## NbMo2Rh (Ama2)
hybrid DFT (HSE06) results
calculated energy band gap: 0.00 eV

## tetragonal MgAg2GeO4 (I-4, No. 82)
hybrid DFT (HSE06) results
calculated energy band gap: 1.97 eV

## hexagonal Au2Cu3In(10-10) surface (P-62m, No. 189), 8.5 Å thick film
hybrid DFT (HSE06) results
calculated energy band gap: 0.00 eV

## tetragonal Ag3Cu2(1 1 0) surface (I4/mmm, No. 139), 4.0 Å thick film
hybrid DFT (HSE06) results
calculated energy band gap: 0.00 eV